DFT results

6R-TaSe₂
functional: rVV10
density of states within about 0.4 eV of the Fermi level: 0.575 states/eV per atom